Relaxed structures from a DFT study of Ga on Si's site near the interface of Si3N4 on the polar faces of Al0.25Ga0.75N

They can include metastable forms and reference structures, such as a clean host or a free molecule. Learned potentials proposed many of the starting structures, and made any amorphous part.

A periodic cell (Al20Ga56H21N146Si49, charge +1), relaxed in r2SCAN:
292
Lattice="11.4786 0 0 -0.4415 11.4701 0 -0.3003 -0.2072 23.7841" pbc="T T T"
H 7.322 10.301 0.035
N 10.182 1.176 0.48
N 0.01 6.582 0.548
N 9.14 4.386 0.698
N 6.04 4.997 0.742
N 6.984 1.961 0.764
N 3.833 2.667 0.791
N 0.725 3.488 0.847
N 10.548 9.655 0.821
N 4.295 11.105 0.844
N 1.624 0.391 0.947
N 3.079 5.778 0.927
N 8.276 7.349 0.92
N 5.219 8.032 0.919
N 2.106 8.872 0.872
N 7.456 10.408 1.027
Ga 8.727 2.48 1.258
Ga 10.115 7.832 1.33
Al 9.243 10.946 1.324
Ga 6.535 0.272 1.448
Al 0.388 1.649 1.364
Ga 5.676 3.159 1.393
Ga 2.568 4.064 1.431
Ga 10.927 4.843 1.413
Ga 7.796 5.555 1.437
Al 4.736 6.256 1.443
Ga 1.768 7.025 1.368
Al 0.825 10.162 1.427
Ga 3.331 0.885 1.481
Ga 3.878 9.319 1.518
Ga 6.966 8.615 1.55
N 9.221 10.926 3.236
N 0.347 1.738 3.274
N 8.778 2.502 3.255
N 5.651 3.307 3.345
N 10.951 4.829 3.317
N 10.091 7.828 3.287
N 0.849 10.066 3.333
N 6.524 0.202 3.384
N 3.474 0.949 3.406
N 2.569 4.039 3.381
N 7.805 5.534 3.358
N 4.808 6.317 3.362
N 1.724 7.095 3.365
N 3.888 9.314 3.435
N 6.936 8.604 3.455
Ga 1.668 0.432 3.936
Ga 10.087 1.23 3.947
Ga 6.989 2.008 3.942
Ga 9.186 4.277 3.949
Al 3.028 5.814 3.917
Ga 10.536 9.635 3.931
Ga 3.893 2.749 3.992
Ga 0.797 3.504 3.959
Al 6.072 5.045 3.967
Ga -0.044 6.596 3.986
Ga 8.32 7.329 3.969
Al 5.206 8.067 4.014
Al 2.126 8.843 3.995
Ga 7.45 10.424 3.973
Ga 4.338 11.137 4.04
N 2.992 5.837 5.84
N 1.688 0.458 5.898
N 10.092 1.226 5.896
N 6.984 1.959 5.906
N 3.893 2.751 5.929
N 0.771 3.54 5.912
N 9.245 4.297 5.896
N 6.102 5.038 5.85
N -0.037 6.554 5.935
N 8.331 7.354 5.902
N 5.188 8.125 5.891
N 2.158 8.848 5.894
N 10.529 9.648 5.879
N 7.421 10.454 5.92
N 4.367 11.13 5.987
Al 6.547 0.213 6.529
Ga 8.759 2.5 6.514
Ga 5.666 3.26 6.535
Ga 2.563 4.048 6.518
Al 10.977 4.798 6.512
Ga 7.868 5.556 6.491
Ga 4.77 6.314 6.505
Al 1.715 7.091 6.48
Ga 10.106 7.87 6.522
Ga 6.978 8.64 6.493
Al 3.89 9.365 6.514
Ga 0.825 10.141 6.543
Ga 9.209 10.914 6.541
Ga 3.45 0.964 6.559
Ga 0.381 1.738 6.556
N 6.545 0.225 8.431
N 10.99 4.792 8.408
N 7.829 5.561 8.427
N 1.724 7.1 8.368
N 6.957 8.633 8.434
N 3.926 9.34 8.402
N 3.426 1.01 8.52
N 0.421 1.709 8.525
N 8.763 2.51 8.457
N 5.635 3.291 8.493
N 2.611 4.01 8.477
N 4.832 6.319 8.461
N 10.104 7.917 8.462
N 0.846 10.2 8.512
N 9.218 10.922 8.492
Ga 9.2 4.322 9.026
Al 6.113 5.042 9.041
Ga -0.046 6.607 9.004
Ga 8.317 7.365 9.011
Al 5.234 8.099 8.996
Ga 4.317 11.148 9.049
Ga 10.095 1.243 9.103
Ga 6.988 2.007 9.087
Al 3.901 2.765 9.095
Ga 0.84 3.524 9.123
Ga 3.025 5.821 9.061
Ga 2.154 8.867 9.084
Ga 7.434 10.414 9.074
Al 1.722 0.462 9.156
Ga 10.564 9.695 9.177
N 6.139 5.024 10.939
N -0.029 6.654 10.925
N 8.349 7.393 10.924
N 5.236 8.107 10.873
N 3.91 2.784 10.999
N 9.198 4.333 10.953
N 2.974 5.858 11.007
N 2.187 8.825 11.049
N 7.446 10.427 11.039
N 4.283 11.077 10.991
N 1.7 0.471 11.08
N 10.086 1.309 11.05
N 7.054 2.003 11.064
N 0.822 3.512 11.131
N 10.572 9.762 11.199
Ga 10.97 4.885 11.521
Ga 4.792 6.312 11.509
Al 3.948 9.29 11.538
Ga 6.483 0.185 11.574
Al 0.368 1.719 11.647
Al 8.807 2.595 11.569
Ga 5.681 3.254 11.604
Ga 7.868 5.639 11.592
Al 1.664 7.083 11.603
Ga 10.099 7.915 11.601
Ga 6.995 8.614 11.556
Ga 3.486 0.982 11.701
Ga 2.609 4.082 11.746
Ga 9.153 11.033 11.73
Ga 0.954 10.14 11.847
H 0.278 1.506 13.235
H 3.722 1.139 13.274
N 6.156 0.068 13.421
N 9.014 2.959 13.375
N 5.011 6.191 13.407
N 4.094 8.767 13.442
N 10.805 5.233 13.458
N 8.081 5.786 13.524
N 1.38 7.176 13.463
N 9.986 7.844 13.502
N 6.997 8.33 13.456
N 2.953 4.351 13.634
N 5.601 3.21 13.735
N 9.088 0.007 13.795
N 1.602 9.85 13.787
H 6.571 3.498 13.919
H 0.001 4.564 13.86
Si 9.173 4.582 13.94
H 4.256 9.702 13.85
Si 8.392 7.447 14.036
Si 5.483 7.701 14.031
Si -0.212 6.878 14.111
Si 4.555 4.754 14.164
Si 2.419 8.357 14.17
H 0.494 2.646 14.274
H 9.373 10.95 14.325
Si 5.707 1.42 14.427
Si 8.931 1.731 14.544
Si 7.022 11.216 14.474
N 0.59 3.39 14.981
N 7.347 1.433 15.136
Si 2.184 3.954 15.102
Si 1.027 10.54 15.184
N 1.595 0.769 15.403
N 9.239 4.293 15.605
N 10.788 10.562 15.59
N 3.389 2.8 15.674
N 5.632 7.751 15.741
N 4.752 0.602 15.77
N 10.172 1.804 15.774
N 2.793 7.932 15.771
N 8.447 7.903 15.754
N 6.687 10.28 15.836
N 4.669 4.974 15.881
N -0.371 6.848 15.871
Si 10.673 3.447 16.018
Si -0.051 0.735 16.139
Si 3.096 1.221 16.096
H 9.09 5.085 16.219
N 1.942 5.275 16.264
Si 6.992 8.635 16.321
H 6.656 2.367 16.659
Si 4.607 3.482 16.706
Si 4.223 8.022 16.686
Si 5.333 10.966 16.743
Si 9.821 7.647 16.766
N 1.469 9.967 16.835
Si 3.435 5.464 17.049
Si 0.495 5.811 17.024
N 4.355 9.638 17.232
Si -0.21 10.145 17.219
N 5.964 2.714 17.343
N -0.379 4.233 17.454
H 6.846 6.077 17.622
N 2.656 1.279 17.767
N -0.023 0.305 17.895
N 9.435 6.468 17.937
N 10.347 8.939 17.87
H 1.765 0.811 17.961
N 3.59 4.011 18.021
N 3.995 6.776 17.957
N 6.989 8.849 18.038
H 8.973 2.127 18.135
N 6.669 0.248 18.159
Ga 2.817 9.904 18.26
N 0.614 6.762 18.488
Si 7.943 6.059 18.604
Si 2.846 2.674 18.738
Si 6.058 1.761 18.769
Si 7.293 10.442 18.818
N 9.673 2.22 18.871
Si 10.068 3.912 18.88
N 8.401 4.519 19.206
Si 10.379 0.713 19.254
Si 10.576 6.505 19.26
N 8.952 10.743 19.317
N 4.256 2.01 19.638
Si 6.431 8.186 19.611
N 1.997 8.848 19.625
Si 10.055 9.322 19.569
Si 4.228 6.235 19.665
N 4.016 10.644 19.776
N 1.596 2.988 19.892
N 10.995 4.923 19.922
Si 1.555 7.245 19.9
N 5.405 4.875 20.001
N 7.438 6.873 20.066
N 6.579 2.587 20.176
N 2.551 5.83 20.164
N 4.833 7.821 20.233
N 9.851 7.758 20.195
N 6.685 9.753 20.219
Si 7.142 4.216 20.306
N 2.121 0.259 20.436
Si 3.821 0.534 20.52
Si 1.203 4.618 20.488
Si 4.997 3.286 20.577
N -0.211 9.903 20.726
Si 1.543 10.011 20.812
Si 1.146 1.565 20.93
Si 4.35 9.374 20.927
N 10.959 1.016 20.958
H -0.579 10.769 21.127
Si 8.637 7.344 21.337
H 0.077 8.145 21.445
N 0.625 7.284 21.471
Si 7.146 10.032 21.814
N 2.88 9.685 22
N 8.305 0.226 22.073
N 7.298 4.385 22.054
N 4.121 0.868 22.201
N 4.474 3.539 22.181
N 0.763 4.763 22.189
N 9.511 5.982 22.21
N 8.094 8.671 22.229
N 5.379 9.997 22.284
Si 9.748 1.24 22.392
N 1.643 2.227 22.434
N 10.051 3.014 22.4
H 5.295 6.085 22.369
H 7.535 0.777 22.48
Si -0.206 6.166 22.526
Si 8.914 4.386 22.718
Si 5.687 4.727 22.779
Si 3.409 2.31 22.862
Si 0.341 3.299 22.913
Si 3.97 10.783 22.909
H 1.926 8.692 23.635
H 10.22 9.435 23.58
H 7.911 7.332 23.696
H 4.95 7.909 23.685

A periodic cell (Al20Ga56H21N146Si49, net moment 1 μB), relaxed in r2SCAN:
292
Lattice="11.4786 0 0 -0.4415 11.4701 0 -0.3003 -0.2072 23.7841" pbc="T T T"
H 7.23 10.368 0.034
N 10.194 1.204 0.491
N 0.011 6.621 0.545
N 9.141 4.409 0.671
N 6.981 1.993 0.79
N 6.079 5.056 0.76
N 2.12 8.905 0.84
N 10.559 9.685 0.816
N 4.316 11.109 0.844
N 1.635 0.423 0.949
N 3.81 2.736 0.866
N 0.722 3.523 0.857
N 3.085 5.814 0.938
N 8.293 7.383 0.92
N 5.231 8.059 0.902
N 7.461 10.438 1.015
Ga 8.734 2.504 1.246
Ga 10.128 7.865 1.33
Al 9.246 10.972 1.312
Al 0.397 1.678 1.367
Ga 5.68 3.209 1.391
Ga 10.919 4.873 1.401
Ga 7.822 5.587 1.442
Al 4.748 6.285 1.444
Ga 1.772 7.054 1.362
Al 0.835 10.194 1.412
Ga 6.545 0.3 1.463
Ga 3.349 0.913 1.464
Ga 2.554 4.114 1.467
Ga 6.978 8.645 1.535
Ga 3.893 9.341 1.502
N 9.228 10.939 3.23
N 0.357 1.754 3.278
N 8.789 2.518 3.253
N 10.954 4.848 3.311
N 10.1 7.847 3.287
N 0.861 10.08 3.321
N 6.532 0.216 3.396
N 3.487 0.962 3.4
N 5.66 3.33 3.352
N 2.567 4.065 3.409
N 7.821 5.552 3.364
N 4.819 6.336 3.364
N 1.729 7.116 3.362
N 6.945 8.619 3.445
N 3.895 9.325 3.424
Ga 1.681 0.446 3.926
Ga 10.095 1.243 3.941
Ga 6.997 2.027 3.937
Ga 9.195 4.29 3.95
Al 3.037 5.836 3.92
Ga 10.547 9.651 3.925
Ga 3.901 2.765 3.987
Ga 0.797 3.521 3.964
Al 6.084 5.064 3.967
Ga -0.037 6.611 3.984
Ga 8.33 7.347 3.968
Al 5.216 8.083 4.009
Al 2.135 8.858 3.991
Ga 7.46 10.436 3.97
Ga 4.344 11.149 4.037
N 6.112 5.044 5.85
N 3.003 5.844 5.842
N 1.699 0.458 5.892
N 10.102 1.226 5.892
N 6.994 1.962 5.904
N 3.902 2.753 5.927
N 0.778 3.541 5.916
N 9.256 4.299 5.896
N -0.026 6.556 5.934
N 8.342 7.359 5.902
N 5.199 8.129 5.887
N 2.17 8.85 5.891
N 10.543 9.65 5.874
N 7.432 10.455 5.918
N 4.376 11.129 5.984
Al 6.557 0.213 6.525
Ga 8.77 2.499 6.51
Ga 5.676 3.262 6.53
Ga 2.573 4.05 6.515
Al 10.987 4.799 6.513
Ga 7.88 5.557 6.489
Ga 4.78 6.318 6.505
Al 1.726 7.093 6.482
Ga 10.119 7.872 6.522
Ga 6.988 8.643 6.494
Al 3.9 9.365 6.514
Ga 0.838 10.142 6.543
Ga 9.22 10.913 6.539
Ga 3.46 0.964 6.556
Ga 0.391 1.735 6.553
N 6.555 0.213 8.427
N 8.775 2.497 8.45
N 11.003 4.78 8.406
N 7.841 5.549 8.423
N 1.739 7.087 8.368
N 6.966 8.622 8.434
N 3.938 9.325 8.401
N 3.436 0.996 8.515
N 0.433 1.691 8.52
N 5.645 3.281 8.486
N 2.622 3.997 8.474
N 4.843 6.308 8.46
N 10.12 7.906 8.461
N 0.862 10.183 8.511
N 9.23 10.907 8.489
Ga 9.213 4.308 9.023
Al 6.124 5.029 9.04
Ga -0.03 6.591 9.005
Ga 8.332 7.353 9.006
Al 5.244 8.084 9.002
Ga 4.327 11.133 9.05
Ga 10.105 1.228 9.1
Ga 6.998 1.995 9.082
Al 3.912 2.75 9.092
Ga 0.852 3.507 9.122
Ga 3.038 5.805 9.069
Ga 2.169 8.85 9.093
Ga 7.445 10.403 9.076
Al 1.735 0.443 9.159
Ga 10.579 9.684 9.184
N 9.212 4.307 10.945
N 6.152 4.998 10.934
N -0.008 6.622 10.921
N 8.368 7.37 10.913
N 5.247 8.078 10.878
N 10.094 1.283 11.04
N 3.923 2.755 10.989
N 2.988 5.825 11.012
N 7.455 10.406 11.038
N 4.29 11.049 10.988
N 1.711 0.433 11.078
N 7.065 1.981 11.053
N 0.83 3.476 11.122
N 2.209 8.788 11.057
N 10.59 9.74 11.203
Ga 10.985 4.854 11.522
Ga 4.806 6.279 11.528
Ga 7.011 8.587 11.549
Ga 6.488 0.168 11.572
Al 0.377 1.681 11.643
Al 8.818 2.569 11.566
Ga 5.69 3.226 11.603
Ga 7.883 5.614 11.584
Al 1.679 7.047 11.622
Ga 10.124 7.886 11.59
Al 3.968 9.262 11.555
Ga 3.493 0.957 11.707
Ga 9.163 11.012 11.742
Ga 2.614 4.042 11.754
Ga 0.984 10.097 11.868
H 0.271 1.436 13.22
H 3.681 1.113 13.274
N 6.135 0.06 13.409
N 9.019 2.927 13.367
N 5.021 6.123 13.423
N 7.024 8.274 13.433
N 10.822 5.186 13.455
N 8.105 5.756 13.505
N 1.407 7.105 13.482
N 10.026 7.8 13.48
N 4.138 8.713 13.465
N 2.943 4.242 13.632
N 5.595 3.162 13.731
N 9.081 -0.009 13.776
N 1.667 9.769 13.816
H 6.559 3.453 13.937
H 0.007 4.506 13.863
Si 9.184 4.548 13.928
H 4.289 9.652 13.868
Si 8.433 7.411 14.003
Si 5.532 7.628 14.04
Si 4.543 4.659 14.148
Si -0.187 6.826 14.113
Si 2.486 8.245 14.182
H 0.435 2.558 14.271
H 9.367 10.948 14.329
Si 7.014 11.215 14.442
Si 5.697 1.398 14.454
Si 8.916 1.712 14.553
N 0.545 3.308 14.967
N 7.334 1.414 15.127
Si 2.142 3.86 15.095
Si 1.004 10.497 15.154
N 1.628 0.715 15.431
N 10.748 10.588 15.524
N 9.22 4.261 15.591
N 3.101 7.608 15.693
N 8.513 7.892 15.701
N 4.739 0.563 15.762
N 10.148 1.765 15.783
N 3.327 2.804 15.79
N 5.771 7.716 15.758
N 6.679 10.242 15.768
N 4.59 4.965 15.86
N -0.387 6.79 15.875
Si 10.639 3.4 16.02
Si -0.03 0.734 16.131
Si 3.095 1.207 16.175
H 9.054 5.043 16.212
N 1.835 5.198 16.188
Si 7.105 8.65 16.276
Si 3.28 6.026 16.385
Si 4.433 8.036 16.74
N 1.314 9.762 16.719
Si 5.359 10.947 16.72
Si 9.815 7.586 16.764
H 6.317 2.243 16.941
Si 4.405 3.56 16.891
Si 0.448 5.73 17.028
Si -0.301 10.107 17.145
N 4.354 9.642 17.262
N 11.053 4.184 17.461
N 5.59 2.513 17.608
H 6.775 6.078 17.653
N 2.648 1.307 17.841
N 10.287 8.906 17.838
N -0.056 0.256 17.873
N 9.368 6.42 17.937
N 3.953 6.704 17.877
Ga 2.615 9.48 17.933
N 6.851 0.202 18.028
N 7.139 8.85 17.988
H 1.889 0.681 18.103
N 3.389 4.063 18.178
H 8.76 2.053 18.427
N 0.58 6.745 18.47
Si 7.877 5.998 18.627
Si 7.396 10.434 18.729
N 9.637 2.175 18.93
Si 2.631 2.692 18.853
Si 9.995 3.868 18.869
Si 5.877 1.327 18.987
N 8.278 4.407 19.14
Si 3.9 5.424 19.127
Si 10.532 6.5 19.23
Si 10.403 0.683 19.266
N 9.002 10.699 19.354
Si 6.494 8.209 19.506
Si 10.103 9.291 19.544
N 2.103 8.793 19.579
N 4.922 -0.006 19.803
N 1.202 2.942 19.818
N 5.352 4.755 19.937
N 10.836 4.941 19.92
Si 1.592 7.178 19.887
N 4.89 8.373 20.018
N 3.72 2.304 20.091
N 2.423 5.663 20.093
N 7.409 6.888 20.068
Si 7.046 4.011 20.243
N 9.853 7.75 20.182
N 6.711 9.826 20.188
N 6.394 2.403 20.274
N 2.095 0.272 20.451
Si 1.001 4.568 20.457
N -0.107 9.86 20.639
Si 3.717 0.729 20.723
Si 4.895 3.269 20.705
Si 4.775 9.938 20.709
Si 1.653 10.031 20.708
N 10.957 0.936 21.017
Si 1.092 1.569 20.953
H -0.488 10.711 21.072
Si 8.632 7.365 21.319
H 0.151 8.178 21.403
N 0.664 7.295 21.46
N 3.147 9.973 21.7
Si 7.277 10.114 21.801
N 8.375 0.287 22.047
N 7.297 4.325 21.991
N 0.69 4.791 22.177
N 9.483 6.016 22.218
N 8.167 8.729 22.2
N 4.5 3.659 22.32
H 5.439 6.16 22.345
N 5.563 10.28 22.288
H 7.564 0.82 22.384
N 4.077 0.994 22.383
Si 9.791 1.257 22.389
N 1.636 2.297 22.425
N 10.06 3.023 22.392
Si -0.227 6.207 22.517
Si 8.904 4.392 22.674
Si 5.742 4.786 22.791
Si 3.388 2.443 22.933
Si 0.323 3.333 22.922
Si 4.076 10.9 22.899
H 1.911 8.682 23.604
H 10.216 9.454 23.575
H 7.941 7.342 23.693
H 4.952 7.904 23.664

A periodic cell (Al20Ga56H21N146Si49, net moment 1 μB), relaxed in r2SCAN:
292
Lattice="11.4786 0 0 -0.4415 11.4701 0 -0.3003 -0.2072 23.7841" pbc="T T T"
H 7.201 10.356 0.049
N 10.226 1.195 0.51
N 0.024 6.603 0.57
N 9.16 4.396 0.674
N 7 1.978 0.799
N 6.096 5.042 0.766
N 2.132 8.889 0.843
N 10.574 9.671 0.824
N 3.827 2.72 0.884
N 0.743 3.503 0.876
N 3.098 5.799 0.947
N 8.305 7.368 0.923
N 5.246 8.042 0.904
N 4.34 11.082 0.851
N 1.653 0.408 0.964
N 7.48 10.424 1.02
Ga 8.755 2.489 1.246
Ga 10.138 7.852 1.337
Al 9.263 10.962 1.315
Al 0.417 1.662 1.385
Ga 5.697 3.196 1.393
Ga 10.934 4.854 1.41
Ga 7.837 5.571 1.444
Al 4.762 6.268 1.446
Ga 1.785 7.039 1.37
Al 0.848 10.179 1.414
Ga 6.564 0.287 1.472
Ga 3.371 0.892 1.463
Ga 2.57 4.097 1.476
Ga 6.991 8.633 1.536
Ga 3.906 9.321 1.504
N 9.233 10.929 3.234
N 0.364 1.742 3.291
N 8.795 2.507 3.257
N 10.959 4.833 3.319
N 10.102 7.835 3.293
N 0.865 10.066 3.324
N 6.538 0.205 3.404
N 3.495 0.948 3.403
N 5.667 3.318 3.356
N 2.573 4.053 3.417
N 7.827 5.54 3.366
N 4.824 6.323 3.368
N 1.734 7.104 3.368
N 6.949 8.607 3.446
N 3.898 9.31 3.427
Ga 1.688 0.433 3.924
Ga 10.098 1.232 3.943
Ga 7.003 2.017 3.938
Al 3.042 5.824 3.919
Ga 10.55 9.641 3.923
Ga 3.907 2.752 3.984
Ga 0.803 3.509 3.968
Ga 9.199 4.277 3.952
Al 6.089 5.051 3.966
Ga -0.035 6.598 3.984
Ga 8.331 7.334 3.967
Al 5.219 8.07 4.008
Al 2.137 8.845 3.991
Ga 7.465 10.424 3.969
Ga 4.349 11.136 4.035
N 2.998 5.834 5.842
N 1.693 0.451 5.892
N 10.095 1.219 5.893
N 6.989 1.954 5.905
N 3.898 2.744 5.925
N 0.773 3.534 5.918
N 9.249 4.289 5.899
N 6.108 5.033 5.85
N -0.034 6.546 5.933
N 8.334 7.348 5.901
N 5.194 8.12 5.886
N 2.163 8.841 5.891
N 10.535 9.643 5.872
N 7.426 10.446 5.918
N 4.371 11.121 5.983
Al 6.551 0.206 6.519
Ga 3.455 0.957 6.55
Ga 8.762 2.49 6.512
Ga 5.669 3.252 6.528
Ga 2.568 4.04 6.51
Al 10.978 4.788 6.512
Ga 7.873 5.547 6.487
Ga 4.775 6.308 6.498
Al 1.718 7.082 6.473
Ga 10.11 7.864 6.511
Ga 6.982 8.635 6.488
Al 3.895 9.357 6.505
Ga 0.829 10.136 6.533
Ga 9.213 10.908 6.535
Ga 0.382 1.729 6.55
N 6.539 0.209 8.422
N 10.983 4.77 8.405
N 7.825 5.54 8.422
N 1.717 7.076 8.359
N 10.098 7.901 8.448
N 6.952 8.617 8.428
N 3.924 9.321 8.391
N 3.421 0.994 8.51
N 0.412 1.693 8.518
N 8.757 2.49 8.453
N 5.629 3.273 8.486
N 2.607 3.99 8.47
N 4.828 6.299 8.453
N 0.841 10.181 8.502
N 9.212 10.907 8.485
Ga 9.193 4.298 9.025
Al 6.107 5.021 9.036
Ga -0.058 6.585 8.987
Ga 8.314 7.345 8.997
Al 5.229 8.076 8.985
Ga 4.311 11.131 9.037
Al 1.715 0.447 9.139
Ga 10.088 1.225 9.105
Ga 6.981 1.989 9.081
Al 3.896 2.746 9.092
Ga 0.838 3.506 9.122
Ga 3.021 5.796 9.055
Ga 2.15 8.843 9.058
Ga 7.428 10.401 9.066
Ga 10.553 9.677 9.165
N 9.18 4.296 10.95
N 6.125 4.992 10.931
N -0.057 6.618 10.901
N 8.339 7.363 10.905
N 5.223 8.073 10.858
N 3.9 2.756 10.994
N 2.961 5.824 10.998
N 2.177 8.784 11.019
N 7.43 10.407 11.027
N 4.265 11.048 10.976
N 1.68 0.447 11.052
N 10.069 1.283 11.052
N 7.037 1.975 11.053
N 0.814 3.486 11.125
N 10.552 9.733 11.182
Ga 10.953 4.849 11.514
Ga 4.777 6.275 11.51
Ga 6.985 8.588 11.524
Al 3.937 9.259 11.505
Ga 6.462 0.164 11.57
Al 0.355 1.695 11.643
Al 8.783 2.563 11.579
Ga 5.667 3.221 11.608
Ga 7.853 5.611 11.582
Al 1.635 7.04 11.562
Ga 10.084 7.884 11.592
Ga 3.464 0.955 11.697
Ga 9.133 11.008 11.739
Ga 2.601 4.05 11.775
Ga 0.941 10.11 11.778
H 0.258 1.489 13.225
H 3.628 1.094 13.263
N 6.115 0.058 13.409
N 8.945 2.921 13.389
N 10.768 5.186 13.44
N 4.998 6.138 13.405
N 1.333 7.112 13.413
N 6.981 8.303 13.409
N 4.068 8.714 13.419
N 8.053 5.759 13.507
N 9.965 7.81 13.492
N 2.968 4.279 13.646
N 1.59 9.824 13.705
N 9.046 -0.04 13.798
N 5.603 3.159 13.753
H 4.219 9.654 13.822
H 6.577 3.435 13.932
H -0.03 4.528 13.86
Si 9.133 4.549 13.938
Si 8.365 7.418 14.014
Si 5.484 7.651 14.002
Si -0.245 6.823 14.099
Si 2.37 8.286 14.056
Si 4.568 4.679 14.171
H 0.527 2.679 14.31
H 9.348 10.931 14.342
Si 5.7 1.388 14.47
Si 6.968 11.151 14.459
Si 8.896 1.688 14.569
N 0.59 3.431 15.006
Si 0.923 10.629 14.993
Si 2.192 4.002 15.149
N 7.326 1.348 15.169
N 1.617 0.809 15.372
N 10.73 10.669 15.492
N 9.209 4.298 15.604
N 4.705 0.558 15.749
N 5.615 7.643 15.737
N 2.886 7.835 15.678
N 8.414 7.854 15.734
N 10.168 1.828 15.756
N 3.349 2.877 15.812
N 6.508 10.134 15.753
N 4.658 5.045 15.889
N -0.39 6.794 15.859
Si 10.65 3.465 16.016
Si -0.017 0.81 16.136
Si 3.092 1.268 16.156
H 9.051 5.091 16.213
N 2 5.381 16.205
Si 6.953 8.554 16.344
Si 3.497 6.298 16.43
Si 2.832 9.201 16.633
N 1.358 9.878 16.56
Si 9.793 7.581 16.744
Si 5.297 10.947 16.77
H 6.355 2.28 16.942
Si 4.424 3.607 16.933
Si 0.539 5.778 17.02
Si -0.26 10.152 17.091
N 4.161 9.785 17.392
N -0.381 4.223 17.454
N 5.623 2.533 17.609
H 6.752 6.118 17.717
N -0.006 0.279 17.836
N 2.695 1.303 17.817
N 10.368 8.908 17.767
N 9.359 6.436 17.938
N 6.869 0.19 18.005
N 7.097 8.86 18.038
N 3.891 6.624 18.061
H 2.236 0.492 18.207
N 3.38 4.003 18.221
H 8.778 2.046 18.485
N 0.586 6.732 18.483
Si 7.879 6.018 18.66
Si 7.455 10.457 18.728
Ga 3.882 8.354 18.778
N 9.688 2.18 18.919
Si 2.655 2.63 18.886
Si 10.016 3.877 18.855
Si 5.919 1.335 18.991
N 8.285 4.414 19.14
Si 3.842 5.326 19.205
Si 10.54 6.482 19.215
Si 10.47 0.689 19.255
N 9.09 10.7 19.291
N 2.163 8.675 19.534
Si 10.179 9.286 19.485
Si 6.591 8.272 19.634
N 5.042 0.007 19.85
N 1.217 2.9 19.839
N 10.838 4.929 19.933
Si 1.561 7.119 19.934
N 5.348 4.719 19.977
N 3.754 2.245 20.122
N 7.471 6.902 20.125
N 2.379 5.593 20.165
N 9.901 7.76 20.156
N 4.998 8.327 20.191
N 6.837 9.926 20.227
N 6.446 2.394 20.281
Si 7.055 4.015 20.25
N 2.156 0.245 20.427
Si 0.989 4.517 20.486
N -0.004 9.835 20.529
Si 1.762 9.986 20.587
Si 4.928 3.216 20.732
Si 3.78 0.654 20.764
Si 4.989 9.978 20.753
N 11.01 0.903 21.026
Si 1.146 1.527 20.966
H -0.376 10.67 20.998
Si 8.712 7.38 21.335
H 0.175 8.177 21.441
N 0.664 7.282 21.506
N 3.258 10.022 21.626
Si 7.398 10.157 21.837
N 7.321 4.322 21.998
N 8.441 0.325 22.061
N 0.689 4.767 22.204
N 9.512 6.014 22.234
N 8.272 8.756 22.214
N 4.532 3.628 22.342
H 7.622 0.853 22.381
N 4.116 0.978 22.422
Si 9.853 1.258 22.398
N 1.666 2.271 22.443
N 10.092 3.011 22.402
H 5.447 6.146 22.353
N 5.672 10.295 22.352
Si -0.211 6.186 22.549
Si 8.927 4.384 22.676
Si 5.76 4.773 22.793
Si 0.349 3.307 22.941
Si 4.138 10.886 22.906
Si 3.415 2.423 22.951
H 1.913 8.661 23.606
H 10.214 9.435 23.584
H 7.959 7.318 23.695
H 4.965 7.882 23.666
